Computed values

| Compound | Symmetry | System | Functional | Remark | Theoretical energy gap [eV] |
|---|---|---|---|---|---|
| Dy2Pt2O7 | P21 | - | HSE06 hybrid DFT | 4f levels left out | 1.7 |
| Zr₃₀In₄BCBi₁₈ | #157 | without spin polarization | r2SCAN meta-GGA | - | 0.0 |
| Ba₅As₃ | #193 | - | HSE06 hybrid DFT | - | 0.3 |
| KScO₂ | #166 | - | HSE06 hybrid DFT | - | 5.4 |
| Cs4AgAlGe2Se8 | C2 | - | HSE06+D3 | - | 2.4 |
| Ti₈Pt₈Si₇Sb | #216 | - | DFT (PBEsol) | - | 0.0 |
| PbAu₂O₄ | #88 | - | r2SCAN meta-GGA | - | 0.7 |
| La₄Ir₂O₉ | #150 | - | HSE06 hybrid DFT | - | 3.2 |
| KBaLaSiO₅ | #46 | - | HSE06 hybrid DFT | - | 5.2 |
| Sr₂Mg₂As₂S | #166 | - | G0W0 with spin-orbit coupling | - | 2.5 |
| ZnGa₂TeS₃ | #1 | - | HSE06 hybrid DFT | - | 2.6 |
| CdPd₇BrF₁₅ | #1 | - | r²SCAN0 | - | 3.9 |